Relaxed structures from a DFT study of P substituting for Co at the coincidence interface of B20 CoSi(001) with N-terminated TiN(111)

They can include metastable forms and reference structures, such as a clean host or a free molecule. Learned potentials proposed many of the starting structures, and made any amorphous part.

A periodic cell (Co71N60PSi72Ti45), relaxed in r2SCAN with the first 54 atoms held:
249
Lattice="8.7644 0 0 -4.3822 13.1466 0 0.7467 -0.1852 22.2947" pbc="T T T"
Ti 0.09 1.75 17.892
Ti 5.977 6.956 17.897
Ti 0.124 12.297 17.925
Ti 6.015 1.684 18.019
Ti 1.597 4.384 18.033
Ti 4.493 4.379 17.973
Ti 3.064 6.923 18.027
Ti 3.074 1.722 18.06
Ti 7.395 4.309 18.058
Ti 0.034 7.047 18.051
Ti 1.582 9.596 18.06
Ti 4.477 9.56 18.067
Ti -1.312 9.662 18.142
Ti -2.784 12.291 18.069
Ti 3.059 12.15 18.187
N 5.948 5.239 18.941
N 3.077 0.031 19.008
N 5.958 -0.015 18.958
N 1.532 2.603 18.969
N 4.574 2.638 19.04
N 7.462 2.602 19.043
N 3.011 5.203 19.038
N 0.084 5.272 19.012
N 8.906 0.105 19.114
N 4.559 7.703 19.064
N -1.406 7.953 19.092
N 0.186 10.664 19.104
N 1.567 7.877 19.211
N 3.033 10.432 19.178
N -2.846 10.471 19.238
Co 2.188 0.262 20.638
Si 5.327 7.133 20.629
Co -2.133 9.058 20.647
Co 2.132 9.245 20.639
Co 6.234 0.248 20.744
Si 5.294 2.733 20.652
Si 1.304 2.799 20.677
Si 0.887 11.247 20.675
Si -0.209 4.94 20.756
Co 2.172 4.979 20.778
Co 6.237 5.01 20.767
Si 1.281 7.085 20.806
Si -3.098 11.272 20.809
Si 8.546 0.301 20.894
Co 7.627 2.656 21.034
Co 3.392 11.308 21.538
Si 4.17 0.264 21.617
Si -0.113 9.065 21.648
Si 4.188 4.735 21.657
Co -0.956 6.961 21.7
Si 4.215 9.076 21.666
Co 3.294 2.582 21.787
Co 3.347 6.999 21.851
Co -1.056 11.274 21.852
Co 0.281 1.764 0.291
Co 4.83 1.873 0.493
Si 5.761 4.078 0.521
Si 1.234 4.104 0.623
Co 0.417 6.204 0.617
Co 4.819 10.546 0.617
Co 0.461 10.612 0.625
Si 1.322 12.819 0.601
Si -3.137 12.87 0.626
Co 4.829 6.25 0.657
Si 5.698 8.436 0.66
Si 1.288 8.498 0.703
Si 7.022 1.865 1.264
Si -1.684 6.203 1.439
Si 2.685 1.838 1.47
Co -0.841 3.951 1.509
Co 3.593 3.995 1.525
Si 2.697 6.238 1.54
Si 2.671 10.674 1.456
Co -0.818 12.78 1.544
Co 3.545 12.778 1.51
Co -0.816 8.385 1.56
Co 3.573 8.416 1.582
Si -1.677 10.615 1.563
Co 1.346 0.539 2.778
Co 5.75 0.548 2.751
Si 0.471 2.645 2.776
Si 4.899 2.659 2.779
Co 1.355 4.896 2.774
Co 5.76 4.892 2.751
Si 0.505 7.06 2.841
Si 4.902 7.059 2.839
Co 1.366 9.333 2.823
Co 5.745 9.311 2.823
Si 4.872 11.456 2.847
Si 0.504 11.468 2.86
Si 7.872 0.491 3.625
Si -0.871 4.854 3.613
Si 3.519 4.854 3.629
Si 3.507 0.476 3.66
Co 2.625 2.691 3.658
Co 7.016 2.693 3.657
Co -1.731 7.108 3.686
Co 2.642 7.119 3.698
Si -0.863 9.26 3.689
Si 3.505 9.284 3.68
Co -1.739 11.492 3.738
Co 2.644 11.505 3.708
Co 0.451 1.786 4.939
Co 4.846 1.785 4.935
Si 1.318 4.025 4.949
Co 0.469 6.193 4.943
Co 4.855 6.187 4.933
Si 5.707 4.021 4.959
Si 1.339 8.459 5.028
Si 5.732 8.453 5.019
Co 0.458 10.597 5.001
Co 4.831 10.591 5.006
Si -3.069 12.8 5.029
Si 1.319 12.799 5.047
Si 2.704 1.816 5.801
Si 7.076 1.831 5.814
Co -0.824 3.979 5.804
Co 3.572 3.954 5.799
Si -1.656 6.244 5.789
Si 2.726 6.243 5.79
Co -0.796 8.412 5.895
Co 3.578 8.422 5.872
Si -1.648 10.633 5.898
Si 2.685 10.654 5.881
Co -0.802 12.737 5.93
Co 3.549 12.746 5.912
Co 1.405 4.882 7.044
Co 1.398 0.505 7.141
Si 0.52 2.679 7.11
Co 5.78 4.884 7.057
Si 0.579 7.115 7.141
Si 4.942 7.081 7.098
Co 5.78 0.516 7.164
Si 4.898 2.614 7.169
Co 1.397 9.345 7.155
Co 5.827 9.306 7.155
Si 4.896 11.452 7.23
Si 0.489 11.426 7.424
Si 3.469 4.788 7.907
Si -0.822 4.891 7.911
Co 2.708 2.656 8.006
Co -1.671 7.048 7.971
Co 2.7 7.113 7.968
Si 7.835 0.443 8.087
Si 3.541 0.455 8.092
Co 7.043 2.783 8.064
Si 3.481 9.203 8.05
Si -0.759 9.192 8.181
Co -1.7 11.411 8.195
Co 2.506 11.526 8.44
Co 0.46 1.856 9.126
Co 0.783 6.108 9.142
Co 4.767 6.083 9.067
Si 5.592 3.995 9.226
Co 4.8 10.513 9.224
Si 1.398 3.964 9.289
Si 5.74 8.367 9.327
Co 4.888 1.785 9.361
Si -3.099 12.853 9.378
Co 0.316 10.385 9.992
Si 1.294 12.872 10.125
Si 7.258 1.99 10.231
Si 2.84 6.019 10.223
Co 3.697 8.134 10.199
Co -0.999 7.913 10.284
Si 1.36 8.165 10.297
Si 2.812 10.304 10.341
Co -1.046 12.863 10.277
Si 2.337 1.88 10.382
Co 3.615 3.781 10.384
Si -1.994 10.452 10.379
Co 3.685 12.895 10.362
P -0.462 5.64 10.595
Si 6.207 6.072 10.586
N 3.006 5.273 11.847
N 1.598 2.495 11.941
N 7.368 2.615 11.869
N 4.465 2.716 11.906
N 1.584 13.027 11.918
N 8.906 -0.048 12.018
N 4.454 7.895 12.014
N -2.734 10.475 11.983
N 0.155 10.511 11.982
N 3.021 0.018 12.055
N 0.044 5.26 12.089
N 5.932 5.37 12.117
N 1.514 7.834 12.053
N -1.381 7.86 12.127
N 2.986 10.519 12.052
Ti 7.426 0.83 12.948
Ti 4.503 0.975 12.884
Ti 0.14 3.418 12.965
Ti 3.022 3.531 13.001
Ti 5.926 3.537 12.998
Ti 3.04 8.749 12.993
Ti 0.067 8.821 12.966
Ti 4.524 11.41 12.983
Ti -1.297 11.451 12.99
Ti 1.57 0.825 13.108
Ti 1.554 6.136 13.133
Ti 4.445 6.21 13.095
Ti 5.932 8.756 13.079
Ti 1.549 11.387 13.123
Ti -1.381 6.181 13.273
N 5.944 1.749 14.235
N 0.086 1.732 14.276
N 3.057 1.751 14.284
N 1.548 4.348 14.274
N 7.412 4.347 14.3
N 4.469 4.39 14.285
N 3.001 7.029 14.336
N -1.343 9.649 14.35
N 4.481 9.648 14.331
N -2.808 12.23 14.321
N 3.047 12.247 14.302
N 0.114 12.261 14.326
N 0.118 7.02 14.387
N 5.921 7.047 14.371
N 1.559 9.624 14.357
Ti 3.045 -0.004 15.506
Ti 5.97 0.021 15.484
Ti 8.858 -0.039 15.546
Ti 1.573 2.626 15.486
Ti 4.488 2.616 15.488
Ti 7.4 2.646 15.453
Ti 3.007 5.238 15.507
Ti 5.933 5.259 15.525
Ti 0.1 5.212 15.57
Ti -1.341 7.93 15.569
Ti 1.563 7.898 15.56
Ti 4.461 7.881 15.55
Ti -2.808 10.522 15.568
Ti 0.101 10.503 15.561
Ti 3.05 10.515 15.575
N 1.589 0.86 16.732
N 4.502 0.902 16.711
N 7.418 0.864 16.696
N 0.099 3.494 16.699
N 3.026 3.486 16.718
N 5.96 3.485 16.691
N -1.333 6.128 16.728
N 4.464 6.108 16.729
N 1.607 11.388 16.747
N 1.551 6.131 16.759
N 3.023 8.741 16.81
N 0.103 8.795 16.805
N 5.957 8.788 16.773
N -1.362 11.395 16.766
N 4.493 11.375 16.816

A periodic cell (Co71N60PSi72Ti45), relaxed in r2SCAN with the first 54 atoms held:
249
Lattice="8.7644 0 0 -4.3822 13.1466 0 0.7467 -0.1852 22.2947" pbc="T T T"
Ti 0.09 1.75 17.892
Ti 5.977 6.956 17.897
Ti 0.124 12.297 17.925
Ti 6.015 1.684 18.019
Ti 1.597 4.384 18.033
Ti 4.493 4.379 17.973
Ti 3.064 6.923 18.027
Ti 3.074 1.722 18.06
Ti 7.395 4.309 18.058
Ti 0.034 7.047 18.051
Ti 1.582 9.596 18.06
Ti 4.477 9.56 18.067
Ti -1.312 9.662 18.142
Ti -2.784 12.291 18.069
Ti 3.059 12.15 18.187
N 5.948 5.239 18.941
N 3.077 0.031 19.008
N 5.958 -0.015 18.958
N 1.532 2.603 18.969
N 4.574 2.638 19.04
N 7.462 2.602 19.043
N 3.011 5.203 19.038
N 0.084 5.272 19.012
N 8.906 0.105 19.114
N 4.559 7.703 19.064
N -1.406 7.953 19.092
N 0.186 10.664 19.104
N 1.567 7.877 19.211
N 3.033 10.432 19.178
N -2.846 10.471 19.238
Co 2.188 0.262 20.638
Si 5.327 7.133 20.629
Co -2.133 9.058 20.647
Co 2.132 9.245 20.639
Co 6.234 0.248 20.744
Si 5.294 2.733 20.652
Si 1.304 2.799 20.677
Si 0.887 11.247 20.675
Si -0.209 4.94 20.756
Co 2.172 4.979 20.778
Co 6.237 5.01 20.767
Si 1.281 7.085 20.806
Si -3.098 11.272 20.809
Si 8.546 0.301 20.894
Co 7.627 2.656 21.034
Co 3.392 11.308 21.538
Si 4.17 0.264 21.617
Si -0.113 9.065 21.648
Si 4.188 4.735 21.657
Co -0.956 6.961 21.7
Si 4.215 9.076 21.666
Co 3.294 2.582 21.787
Co 3.347 6.999 21.851
Co -1.056 11.274 21.852
Co 0.283 1.766 0.292
Co 4.83 1.874 0.489
Si 5.761 4.082 0.52
Si 1.235 4.109 0.621
Co 0.414 6.206 0.619
Co 4.819 10.543 0.617
Co 0.459 10.608 0.625
Si 1.32 12.815 0.597
Si -3.139 12.868 0.62
Co 4.825 6.252 0.66
Si 5.695 8.434 0.666
Si 1.286 8.495 0.709
Si 7.022 1.867 1.257
Si -1.687 6.209 1.443
Si 2.686 1.837 1.465
Co -0.843 3.961 1.506
Co 3.591 4.002 1.524
Si 2.693 6.244 1.544
Si 2.668 10.666 1.457
Co -0.819 12.773 1.539
Co 3.544 12.771 1.501
Co -0.821 8.384 1.564
Co 3.568 8.415 1.587
Si -1.683 10.608 1.563
Co 5.748 0.542 2.739
Co 5.755 4.901 2.75
Co 1.346 0.534 2.765
Si 0.473 2.65 2.757
Si 4.9 2.663 2.764
Co 1.349 4.906 2.772
Co 1.361 9.324 2.833
Co 5.738 9.303 2.836
Si 4.867 11.447 2.848
Si 0.496 7.064 2.852
Si 4.893 7.06 2.852
Si 0.497 11.454 2.857
Si 3.503 0.471 3.644
Si 7.872 0.484 3.606
Co 2.621 2.704 3.643
Co 7.014 2.701 3.639
Si -0.875 4.864 3.615
Si 3.513 4.866 3.627
Co -1.742 7.111 3.701
Co 2.632 7.121 3.714
Si -0.874 9.249 3.703
Si 3.497 9.271 3.698
Co -1.744 11.479 3.738
Co 2.645 11.486 3.704
Co 0.462 1.79 4.899
Co 4.846 1.788 4.903
Si 5.71 4.034 4.949
Si 1.317 4.054 4.95
Co 0.446 6.208 4.962
Co 4.835 6.191 4.955
Si 5.71 8.438 5.047
Co 0.44 10.583 5.005
Co 4.823 10.58 5.016
Si -3.069 12.794 5.013
Si 1.309 12.78 4.996
Si 1.318 8.447 5.058
Si 2.708 1.819 5.762
Si 7.093 1.828 5.764
Co -0.823 4.009 5.812
Co 3.564 3.985 5.791
Si -1.67 6.256 5.816
Si 2.701 6.255 5.82
Co -0.813 8.401 5.934
Co 3.55 8.4 5.91
Si -1.671 10.623 5.916
Si 2.672 10.645 5.896
Co -0.815 12.719 5.902
Co 3.569 12.726 5.876
Si 0.535 2.687 7.035
Co 1.398 0.517 7.114
Co 5.802 0.474 7.056
Si 4.915 2.636 7.089
Co 1.364 4.947 7.065
Co 5.789 4.89 7.062
Si 4.89 7.051 7.153
Co 1.369 9.342 7.18
Co 5.801 9.287 7.178
Si 0.524 7.109 7.253
Si 4.894 11.448 7.251
Si 0.473 11.428 7.432
Co 2.666 2.69 7.901
Co 7.091 2.75 7.94
Si 3.483 4.801 7.917
Si 7.821 0.406 8.047
Si 3.559 0.496 8.018
Si -0.847 4.879 7.994
Co -1.736 7.045 8.029
Co 2.63 7.088 8.084
Si 3.451 9.185 8.086
Si -0.79 9.213 8.182
Co -1.714 11.439 8.267
Co 2.518 11.496 8.402
Co 5.231 1.688 9.14
Co 0.409 1.856 9.061
Co 4.804 6.03 9.137
Si 1.325 4.072 9.214
Co 4.78 10.506 9.245
Si 5.772 4.009 9.255
Co 0.515 6.153 9.292
Si 5.638 8.317 9.352
Si -2.989 12.948 9.373
Co 0.347 10.432 9.969
Si 7.253 1.851 10.207
Co -1.068 8.065 10.249
Si 1.359 12.767 10.176
Co 3.482 0.209 10.313
Co -0.679 4.068 10.342
Si 2.844 5.846 10.268
Si 1.271 8.133 10.261
Co 3.64 8.069 10.252
Si 2.781 10.294 10.343
Co 3.779 12.841 10.329
Si 6.756 5.936 10.407
Si -2.001 10.255 10.363
Si 1.909 2.05 10.518
P 4.034 2.39 10.551
N 7.359 2.656 11.804
N 2.968 5.282 11.937
N 8.916 -0.034 12.019
N 0.028 5.186 11.968
N 5.997 5.394 11.978
N 1.537 7.853 12.013
N 4.465 7.924 11.995
N -2.73 10.485 11.953
N 0.136 10.526 11.979
N 1.57 13.02 11.964
N 3.005 -0.047 12.087
N 1.567 2.543 12.106
N 4.486 2.666 12.084
N -1.362 7.882 12.083
N 2.981 10.505 12.053
Ti 4.493 6.19 12.945
Ti 4.473 0.828 13.023
Ti 7.419 0.846 12.951
Ti 0.08 3.545 12.961
Ti 1.5 6.118 13.028
Ti 3.044 8.737 13.022
Ti 0.084 8.819 12.96
Ti -1.312 11.402 13.036
Ti 4.513 11.41 12.953
Ti 2.988 3.549 13.14
Ti 5.959 3.558 13.064
Ti -1.333 6.19 13.126
Ti 5.939 8.743 13.064
Ti 1.545 11.37 13.122
Ti 1.552 0.804 13.159
N 0.084 1.717 14.318
N 3.048 1.744 14.331
N 5.962 1.744 14.269
N 1.537 4.37 14.297
N 4.488 4.416 14.276
N 7.417 4.364 14.293
N 0.115 7.016 14.345
N 3.005 7.009 14.305
N 5.934 7.028 14.32
N -1.341 9.64 14.341
N 4.488 9.639 14.323
N -2.82 12.217 14.337
N 3.052 12.247 14.302
N 0.116 12.257 14.345
N 1.562 9.618 14.358
Ti 3.035 0.002 15.528
Ti 5.992 0.023 15.494
Ti 1.573 2.606 15.52
Ti 4.507 2.615 15.509
Ti 7.416 2.623 15.471
Ti 0.107 5.212 15.545
Ti 3.035 5.27 15.494
Ti 5.942 5.272 15.492
Ti -1.333 7.922 15.543
Ti 4.472 7.877 15.545
Ti 8.857 -0.068 15.568
Ti 1.557 7.895 15.551
Ti -2.811 10.503 15.567
Ti 0.107 10.508 15.56
Ti 3.055 10.491 15.579
N 1.585 0.852 16.746
N 4.506 0.898 16.721
N 7.421 0.857 16.708
N 0.1 3.501 16.706
N 3.029 3.491 16.719
N 5.967 3.493 16.692
N -1.328 6.14 16.718
N 1.554 6.136 16.749
N 4.476 6.11 16.719
N 1.609 11.383 16.75
N 3.028 8.731 16.799
N 0.104 8.789 16.8
N 5.96 8.776 16.766
N -1.362 11.384 16.771
N 4.494 11.359 16.821

A periodic cell (Co71N60PSi72Ti45), relaxed in r2SCAN with the first 54 atoms held:
249
Lattice="8.7644 0 0 -4.3822 13.1466 0 0.7467 -0.1852 22.2947" pbc="T T T"
Ti 0.09 1.75 17.892
Ti 5.977 6.956 17.897
Ti 0.124 12.297 17.925
Ti 6.015 1.684 18.019
Ti 1.597 4.384 18.033
Ti 4.493 4.379 17.973
Ti 3.064 6.923 18.027
Ti 3.074 1.722 18.06
Ti 7.395 4.309 18.058
Ti 0.034 7.047 18.051
Ti 1.582 9.596 18.06
Ti 4.477 9.56 18.067
Ti -1.312 9.662 18.142
Ti -2.784 12.291 18.069
Ti 3.059 12.15 18.187
N 5.948 5.239 18.941
N 3.077 0.031 19.008
N 5.958 -0.015 18.958
N 1.532 2.603 18.969
N 4.574 2.638 19.04
N 7.462 2.602 19.043
N 3.011 5.203 19.038
N 0.084 5.272 19.012
N 8.906 0.105 19.114
N 4.559 7.703 19.064
N -1.406 7.953 19.092
N 0.186 10.664 19.104
N 1.567 7.877 19.211
N 3.033 10.432 19.178
N -2.846 10.471 19.238
Co 2.188 0.262 20.638
Si 5.327 7.133 20.629
Co -2.133 9.058 20.647
Co 2.132 9.245 20.639
Co 6.234 0.248 20.744
Si 5.294 2.733 20.652
Si 1.304 2.799 20.677
Si 0.887 11.247 20.675
Si -0.209 4.94 20.756
Co 2.172 4.979 20.778
Co 6.237 5.01 20.767
Si 1.281 7.085 20.806
Si -3.098 11.272 20.809
Si 8.546 0.301 20.894
Co 7.627 2.656 21.034
Co 3.392 11.308 21.538
Si 4.17 0.264 21.617
Si -0.113 9.065 21.648
Si 4.188 4.735 21.657
Co -0.956 6.961 21.7
Si 4.215 9.076 21.666
Co 3.294 2.582 21.787
Co 3.347 6.999 21.851
Co -1.056 11.274 21.852
Co 0.277 1.769 0.3
Co 4.825 1.876 0.504
Si 5.757 4.081 0.535
Si 1.228 4.104 0.636
Co 0.411 6.203 0.629
Co 4.814 10.546 0.621
Co 0.455 10.611 0.63
Si 1.317 12.822 0.605
Si -3.142 12.873 0.628
Co 4.821 6.246 0.671
Si 5.691 8.432 0.669
Si 1.282 8.494 0.712
Si 7.017 1.874 1.276
Si 2.676 1.848 1.479
Co -0.85 3.96 1.536
Co 3.583 4.001 1.542
Si -1.695 6.203 1.453
Si 2.662 10.673 1.46
Co -0.826 12.786 1.548
Co 3.536 12.784 1.516
Si 2.684 6.238 1.551
Co -0.826 8.38 1.569
Co 3.563 8.413 1.591
Si -1.688 10.612 1.565
Co 1.327 0.554 2.782
Co 5.737 0.561 2.759
Si 0.458 2.661 2.804
Si 4.888 2.671 2.802
Co 1.339 4.904 2.8
Co 5.745 4.899 2.782
Co 1.351 9.331 2.834
Co 5.729 9.307 2.837
Si 4.857 11.457 2.846
Si 0.484 7.058 2.866
Si 4.883 7.056 2.865
Si 0.49 11.47 2.861
Si 7.857 0.507 3.632
Si 3.495 0.495 3.656
Co 2.608 2.714 3.681
Co 7.002 2.71 3.693
Si -0.889 4.861 3.652
Si 3.501 4.861 3.66
Co -1.751 7.106 3.719
Co 2.621 7.113 3.725
Si -0.883 9.254 3.701
Si 3.485 9.275 3.694
Co -1.758 11.494 3.733
Co 2.631 11.511 3.71
Co 0.431 1.804 4.972
Co 4.828 1.805 4.968
Si 5.688 4.032 5.011
Si 1.298 4.054 5.005
Co 0.434 6.199 4.993
Co 4.821 6.189 4.979
Si 1.302 8.446 5.045
Si 5.699 8.441 5.044
Co 0.432 10.603 4.998
Co 4.809 10.594 5.007
Si -3.092 12.812 5.014
Si 1.308 12.813 5.042
Si 2.676 1.851 5.808
Si -1.688 6.249 5.846
Si 2.68 6.251 5.842
Si 7.053 1.851 5.852
Co -0.844 3.997 5.881
Co 3.545 3.981 5.861
Co -0.824 8.406 5.925
Co 3.541 8.405 5.899
Si -1.679 10.628 5.891
Si 2.661 10.651 5.869
Co -0.826 12.746 5.87
Co 3.53 12.755 5.912
Co 1.382 0.511 7.143
Si 0.509 2.696 7.14
Co 1.367 4.931 7.142
Co 5.761 4.886 7.132
Co 1.362 9.353 7.133
Co 5.74 0.523 7.173
Si 4.884 7.064 7.155
Co 5.783 9.301 7.163
Si 4.883 11.449 7.202
Si 4.869 2.645 7.25
Si 0.509 7.123 7.263
Si 0.463 11.429 7.415
Si 3.541 0.528 7.908
Si 3.491 4.825 7.989
Si -0.88 4.878 8.049
Co -1.732 7.069 8.043
Si 7.828 0.426 8.068
Co 2.664 2.705 8.051
Co 7 2.744 8.145
Co 2.623 7.111 8.064
Si 3.417 9.223 8.071
Si -0.783 9.268 8.181
Co -1.706 11.482 8.152
Co 2.445 11.537 8.475
Co 0.434 1.842 9.152
Co 4.807 6.128 9.17
Co 4.779 10.559 9.213
Si 1.328 4.113 9.335
Co 0.493 6.189 9.316
Si 5.625 8.345 9.323
Si -3.101 12.869 9.349
Si 5.666 4.035 9.374
Co 4.609 1.598 9.554
Co 0.032 10.776 10.089
Si 7.187 1.842 10.23
Si 2.742 6.064 10.215
Co -1.045 8.149 10.239
Co 3.609 8.177 10.222
Si 1.42 12.852 10.212
Si 1.26 8.154 10.32
Co 3.731 12.86 10.341
Si 2.258 2.125 10.37
Co 3.605 3.927 10.352
Co -0.687 4.08 10.368
Si 6.79 6.009 10.39
Si -2.136 10.224 10.437
Si 2.832 10.354 10.367
P -0.969 12.876 10.353
N 7.374 2.642 11.803
N 3.026 5.262 11.817
N 4.489 2.672 11.894
N 0.048 5.168 11.945
N 3.091 -0.077 12.002
N 8.921 -0.069 12.018
N 1.629 2.468 11.978
N 6.022 5.438 11.958
N 4.454 7.936 11.992
N -2.755 10.495 12.037
N 0.112 10.554 12.041
N 1.533 13.037 11.996
N -1.355 7.885 12.084
N 1.525 7.857 12.057
N 2.959 10.524 12.08
Ti 0.137 3.493 12.911
Ti 7.447 0.84 12.952
Ti 4.521 0.986 12.986
Ti 3.051 3.527 12.968
Ti 5.929 3.559 12.959
Ti 1.512 6.087 13.013
Ti 4.518 6.206 12.981
Ti 3.045 8.735 13.018
Ti 0.076 8.824 12.976
Ti 4.502 11.407 13.013
Ti 1.567 0.813 13.097
Ti -1.317 6.169 13.125
Ti 5.939 8.736 13.066
Ti -1.322 11.362 13.168
Ti 1.531 11.387 13.15
N 5.972 1.764 14.232
N 4.495 4.406 14.233
N 0.105 1.719 14.271
N 3.06 1.744 14.28
N 1.562 4.343 14.25
N 7.429 4.354 14.26
N 0.131 6.992 14.342
N 3.01 6.999 14.291
N 5.942 7.023 14.319
N 4.484 9.633 14.34
N -2.815 12.235 14.338
N 3.046 12.258 14.317
N -1.339 9.628 14.357
N 1.558 9.619 14.375
N 0.117 12.271 14.365
Ti 7.412 2.633 15.43
Ti 3.04 0 15.528
Ti 5.982 0.02 15.5
Ti 1.587 2.609 15.476
Ti 4.502 2.629 15.475
Ti 0.112 5.209 15.547
Ti 3.039 5.247 15.467
Ti 5.951 5.265 15.482
Ti -1.331 7.919 15.532
Ti 1.57 7.874 15.544
Ti 4.465 7.868 15.539
Ti 8.876 -0.06 15.556
Ti -2.811 10.506 15.584
Ti 0.111 10.493 15.592
Ti 3.052 10.494 15.588
N 1.59 0.862 16.737
N 4.507 0.909 16.713
N 7.424 0.869 16.697
N 0.106 3.498 16.686
N 3.032 3.493 16.705
N 5.973 3.493 16.676
N -1.324 6.126 16.708
N 1.56 6.123 16.738
N 4.477 6.101 16.708
N 3.03 8.726 16.802
N 0.109 8.777 16.804
N 5.96 8.769 16.768
N -1.361 11.387 16.777
N 1.613 11.388 16.757
N 4.492 11.364 16.828
